According to HSE06, Ta2Nb6AsP7 (Amm2) has a calculated occupied-unoccupied gap of 0.000 eV.
According to LDA, Ca replacing In in InSb (P3m1) (sublattice concentration 1/18) has a calculated occupied-unoccupied gap of 0.000 eV.
At the PBEsol+D3(BJ) level, a neutral H interstitial in In3GaN2As2 (Cm) (48-atom cell) shows a calculated occupied-unoccupied gap of 0.000 eV.
At the revPBE0 level, I replacing S (site 2 of 3) in Li3PS4 (Pmn21) (sublattice concentration 1/16) shows a calculated occupied-unoccupied gap of 2.199 eV, a total magnetization of the cell of 1 μ_B and a highest spin magnetic moment among all atomic sites of 0.272 μ_B.
According to PBEsol, Br replacing P in TaP (I41md) (sublattice concentration 1/18) has a calculated occupied-unoccupied gap of 0.000 eV.
At the PBEsol level, a neutral As vacancy defect (site 4 of 5) in ordered In0.625Al0.375P0.375As0.625 (Pm) (32-atom simulation cell) shows a calculated occupied-unoccupied gap of 0.000 eV.
At the LDA level, a neutral Hg vacancy defect (site 1 of 3) in ordered Cd0.2Hg0.6Zn0.2Te (Cm) (30-atom simulation cell) shows a calculated occupied-unoccupied gap of 0.000 eV.
At the r2SCAN level, S replacing Te in ordered Cd0.25Hg0.75Se0.75Te0.25 (R3m) (sublattice concentration 1/4) shows a calculated occupied-unoccupied gap of 0.000 eV.
At the HSE06 level, Cd replacing Nb in Nb3Al2C (P4132) (sublattice concentration 1/12) shows a calculated occupied-unoccupied gap of 0.000 eV.
At the PBEsol level, SrSc2Te4 (P21/m) shows a calculated occupied-unoccupied gap of 0.000 eV.
According to CAM-B3LYP, a neutral O vacancy defect (site 6 of 7) in LiTiP2O7 (P21) (44-atom simulation cell) has a calculated occupied-unoccupied gap of 6.696 eV, a total magnetization of the cell of 4 μ_B and a highest spin magnetic moment among all atomic sites of 0.780 μ_B.
According to AM05, In replacing Li (site 1 of 3) in Li7TaO6 (R3) (sublattice concentration 1/14) has a calculated occupied-unoccupied gap of 2.014 eV.
According to r2SCAN, a neutral In interstitial in In8P4As3Sb (P3m1) (48-atom cell) has a calculated occupied-unoccupied gap of 0.000 eV.
According to r2SCAN, Pd replacing Hf in cubic Hf3N4 (I-43d) (sublattice concentration 1/12) has a calculated occupied-unoccupied gap of 0.000 eV.
At the HSE06 level, Li replacing Mg in ordered Cs0.5K1.5MgPb (Pm) (sublattice concentration 1/8) (remark: doubtful: the step to a band edge, which was taken from another method's bands, may not hold here) shows a calculated occupied-unoccupied gap of 0.000 eV.
According to HISS+SOC, ordered Ge2.5Si4.5C (Pm) has a calculated occupied-unoccupied gap of 0.030 eV.
At the r2SCAN level, Si replacing Ti in Ti3InN (Pm-3m) (sublattice concentration 1/24) (remark: doubtful: the moment doesn't fit the electron count, so bands are partly filled on this k-mesh) shows a calculated occupied-unoccupied gap of 0.000 eV.
At the SOGGA level, ordered In0.5Ga0.5As0.375Sb0.625 (Pmm2) shows a calculated occupied-unoccupied gap of 0.000 eV.
According to PBEsol, ordered Sn0.4375Si0.0625Ge0.5 (P1) has a calculated occupied-unoccupied gap of 0.000 eV.
According to HSE06, Ge replacing Ga (site 1 of 4) in Ga4Al3As6Sb (R3m) (sublattice concentration 1/12) has a calculated occupied-unoccupied gap of 0.000 eV.
According to HSE06, Nb substituting for Zn in ZnO2 (Pa-3) (1 in 8) has a calculated occupied-unoccupied gap of 1.813 eV, a total magnetization of the cell of 3 μ_B and a highest spin magnetic moment among all atomic sites of 0.792 μ_B.
According to PBEsol+D3, Bi (P63/mmc) has a calculated occupied-unoccupied gap of 0.000 eV.
According to GW (G0W0 from r²SCAN), Se substituting for V (4-fold site) in β-V2O5 (P21/m) (1 in 8) has a calculated occupied-unoccupied gap of 1.267 eV.
At the r2SCAN level, ordered W0.5Mo0.5AlN2 (P3m1) shows a calculated occupied-unoccupied gap of 0.000 eV.